compound, functional, result
tetragonal MnF₂(110) grown on orthorhombic KAs(001), r²SCAN+rVV10, work of separation W_sep 0.666 J/m²; minimum distance across the interface d_min 2.46 angstrom; dipole-induced potential shift at the interface 2.73 eV
Im-3m Nb(100) on Pnna GeAsSe(001), r²SCAN+rVV10, minimum distance across the interface d_min 2.48 angstrom; dipole-induced potential shift at the interface -1.08 eV
BaSi2-type BaGe₂, r²SCAN+rVV10, G 21 GPa; elastic modulus (E) 53 GPa
cubic Ar(111) grown on cubic SiC₂N₄(111), r²SCAN+rVV10, minimum distance across the interface d_min 3.29 angstrom